First-principles data

Au1 K5 O2 Pt1 [P4/mmm], V_K (q = 0) (14-fold site), 36-atom simulation cell by mBEEF -> net μ_spin per cell 1 Bohr magnetons, maximum local spin moment 0.259 Bohr magnetons
B1 Bi1 O3 [P2₁/c], Hf_Bi, 1/8 substitution by LDA -> net μ_spin per cell 1 Bohr magnetons, maximum local spin moment 0.499 Bohr magnetons
Bi1 Cu2 O2 Se2 Y1 [P4mm], Zr_Y, 1/4 substitution by MS0 (remark: doubtful: the moment doesn't fit the electron count, so bands are partly filled on this k-mesh) -> net μ_spin per cell 0.771 Bohr magnetons, maximum local spin moment 0.407 Bohr magnetons
H6 Ir1 Na1 Ra1 [F4̄3m], Ir_Na (q = 0), 36-atom simulation cell by r²SCAN+rVV10 -> net μ_spin per cell 2 Bohr magnetons, maximum local spin moment 1.748 Bohr magnetons
open-framework Si (Si24), W_Si (site 2 of 3), 1/36 substitution by r²SCAN+rVV10 -> net μ_spin per cell 2 Bohr magnetons, maximum local spin moment 1.179 Bohr magnetons
I4 Li2 Mg1 [Cmmm], V_I (q = 0) (5-fold site), 42-atom simulation cell by MS-B86bl -> net μ_spin per cell 1 Bohr magnetons, maximum local spin moment 0.085 Bohr magnetons
Ge1 In6 N8 Zn1 [Pm], V_In (q = 0) (site 6 of 6), 32-atom simulation cell by r²SCAN+D3(BJ)-ATM -> net μ_spin per cell 3 Bohr magnetons, maximum local spin moment 0.655 Bohr magnetons
Ir1 La6 O12 [R3̄], Laᵢ (q = 0), 38-atom simulation cell by r2SCAN -> net μ_spin per cell 3 Bohr magnetons
wurtzite-stannite Cu₂CdGeS₄, Br_S (site 2 of 3), 1/16 substitution by PBEsol+D3(BJ) -> net μ_spin per cell 0.926 Bohr magnetons, maximum local spin moment 0.131 Bohr magnetons
GaAl3As4 [P3m1], neutral Al vacancy (site 6 of 6), 64-atom cell by PBEsol (remark: doubtful) -> net μ_spin per cell 1.059 Bohr magnetons
KCdFCl2 [P21/m], neutral H interstitial, 30-atom cell by PBEsol -> net μ_spin per cell 1 Bohr magnetons, maximum local spin moment 0.297 Bohr magnetons
In3 N8 Sc5 [P4mm], Pb_In (site 2 of 3), 16.7% Pb substitution by LDA (remark: doubtful) -> net μ_spin per cell 0.000 Bohr magnetons, maximum local spin moment 0.000 Bohr magnetons
orthorhombic CaGeO₃ perovskite, K_Ca, 25% K substitution by optB88-vdW (remark: doubtful) -> net μ_spin per cell 0.490 Bohr magnetons, maximum local spin moment 0.055 Bohr magnetons
KH2CoPO5 [Pmn21], Ge substituting for P, 1 in 4 by r²SCAN+rVV10 -> net μ_spin per cell 13 Bohr magnetons, maximum local spin moment 2.772 Bohr magnetons
Cs2 F6 Mo1 [P3̄m1], Rb_Cs, 1/6 substitution by r2SCAN -> net μ_spin per cell 6 Bohr magnetons, maximum local spin moment 1.253 Bohr magnetons
Al2 Cs2 O9 P2 [P1̄], V_Al (q = 0), 45-atom simulation cell by PBEsol -> net μ_spin per cell 3 Bohr magnetons, maximum local spin moment 0.705 Bohr magnetons
MgZnO2 [P3m1], neutral Zn vacancy, 36-atom cell by LDA -> net μ_spin per cell 2 Bohr magnetons, maximum local spin moment 0.331 Bohr magnetons
Cr1 Ga1 Pd14 [P4/mmm], Cr_Pd (q = 0) (site 2 of 5), 32-atom simulation cell by r2SCAN (remark: doubtful) -> net μ_spin per cell 9.118 Bohr magnetons
double perovskite MgLa₂TiO₆, Si_O (site 3 of 3), 1/24 substitution by r2SCAN -> net μ_spin per cell 2 Bohr magnetons, maximum local spin moment 0.615 Bohr magnetons
F6 Li1 Ta1 [R3̄], Pb_Li, 1/4 substitution by r2SCAN -> net μ_spin per cell 1 Bohr magnetons, maximum local spin moment 0.268 Bohr magnetons
reidite (ZrSiO₄), Ga_Si, 1/10 substitution by PBEsol (remark: doubtful: the moment doesn't fit the electron count, so bands are partly filled on this k-mesh) -> net μ_spin per cell 0.861 Bohr magnetons, maximum local spin moment 0.057 Bohr magnetons
Y3AlO6 [R-3], neutral Y interstitial, 40-atom cell by PBEsol -> net μ_spin per cell 1 Bohr magnetons, maximum local spin moment 0.073 Bohr magnetons
Cl6 K2 Sc1 Tl1 [R3], Ba_K (site 1 of 2), 1/8 substitution by r2SCAN -> net μ_spin per cell 1 Bohr magnetons, maximum local spin moment 0.220 Bohr magnetons
InGaZnO4 [R3m], Mn substituting for Ga, 1 in 4 by mBEEF -> net μ_spin per cell 4 Bohr magnetons, maximum local spin moment 3.683 Bohr magnetons